Calculated properties

According to DFT (r2SCAN), Zr2SiO6 (space group P2/c) has a net magnetic moment μ of 0.00 Bohr magnetons per atom.

At the r2SCAN+rVV10 level, LiZn4AlSe6 (space group P3) shows a net magnetic moment μ of 0.00 Bohr magnetons per atom.

At the DFT (r2SCAN) level, Nd2Tb4O9 (space group P2/m) (remark: 4f moments left out) shows a net magnetic moment μ of 0.00 Bohr magnetons per atom.

At the r2SCAN+rVV10 level, zinc-blende InAs (space group F-43m) shows a net magnetic moment μ of 0.00 Bohr magnetons per atom.

At the DFT (r2SCAN) level, TmMnB4 (space group Pbam) (remark: 4f moments left out) shows a net magnetic moment μ of 0.00 Bohr magnetons per atom.

According to r2SCAN+rVV10, SrHfS4 (space group C2/m) has a net magnetic moment μ of 0.00 Bohr magnetons per atom.

At the DFT (r2SCAN) level, Al(AsF6)F2 (space group P-1) shows a net magnetic moment μ of 0.00 Bohr magnetons per atom.

According to DFT (r2SCAN), Mn4BiAs2 (space group R-3m) has a net magnetic moment μ of 0.00 Bohr magnetons per atom.